Computed values

[r²SCAN] AlN(0001), with OH on three in four of the top Al atoms and H2O on the rest, recoil ejection of H from the surface, kick along the outward normal to the H atom, which has 1 H-O bond to the surface and is outermost, 1.00 nm² cell at 0 K: length of its H-O bond to the surface (before the kick) = 0.96 Å, Bader charge of the kicked H (before the kick) = 0.62 e, mean Bader charge of the O bonded to it (before the kick) = -1.45 e